Calculated properties

[r2SCAN+rVV10] InSI (indium thioiodide) (space group Pmmn, #59): exfoliation energy = 13.3 meV/Å²
[r2SCAN] Sc2MgAl5 (space group P4/mmm, #123): bulk modulus = 84 GPa
[r2SCAN] La2Pt4AlSi3 (space group P-4m2, #115), (1 1 2) face: work function = 3.8 eV
[r2SCAN] SmCuP2 (space group I4/mmm, #139): density = 6.51 g/cm³, energy above competing phases = 37 meV/atom, states at Fermi level = 0.19 per eV per atom
[r2SCAN] Ta5Nb2 (space group I4/mmm, #139), (1 1 2) face: work function = 4.3 eV
[r2SCAN] CaTi2O5 (space group Pmmn, #59): formation energy = -3.4 eV per atom
[r2SCAN, for its lowest face] RbSc3S4 (space group P6_3/mmc, #194): surface energy = 0.46 J/m², work function = 2.17 eV
[r2SCAN] V2Fe3Pt3 (space group Pmmm, #47), (1 1 2) face: surface energy = 2.0 J/m²